Simulation summary

We ran DFT-PBEsol on the (100) surface of LaFeSi2 (Cmcm) (8.2 Å film) and found that its average DOS within approximately ±0.2 eV of the Fermi level is 0.748 states/eV per atom, its spin polarization near E_F is -64.19 % and its maximum local spin moment is 1.174 μ_B.
We ran DFT (LDA) on a (001)-oriented film of NiAu2Zn2 (~11 Å thick, indexed on the ordered crystal's axes, outermost Zn replaced by Cu) and found that its average DOS within approximately ±0.2 eV of the Fermi level is 0.392 states/eV per atom.
We ran DFT-PBEsol on the (100) surface of Sc2Al3Ge2 (C2/m, monoclinic) (14.4-Å-thick slab) and found that its average DOS within approximately ±0.2 eV of the Fermi level is 0.431 states/eV per atom.
When the (100) surface of Zr2CSi (Pmn21) (4.8 Å film) is calculated with DFT-PBEsol, the average DOS within approximately ±0.2 eV of the Fermi level is 0.682 states/eV per atom.
We ran DFT-PBEsol on the (10-11) surface of MgAg3Ga3 (R-3, rhombohedral) (12.2-Å-thick slab) and found that its average DOS within approximately ±0.2 eV of the Fermi level is 0.349 states/eV per atom.
We ran HISS on a (110)-oriented film of EuIn4 (thickness of about 9 Å, with substitution of the outermost In by Mg) (remark: doubtful) and found that its average DOS within approximately ±0.2 eV of the Fermi level is 0.271 states/eV per atom.
We ran DFT-PBEsol on the (11-20) surface of ScHf2Zr4 (R-3m) (6.4 Å film) (remark: doubtful: this method may have relaxed the cell to another structure than the given one) and found that its average DOS within approximately ±0.2 eV of the Fermi level is 1.425 states/eV per atom.
We ran HSE12s on La4YGa5 (P4/mmm) and found that its average DOS within approximately ±0.2 eV of the Fermi level is 0.379 states/eV per atom.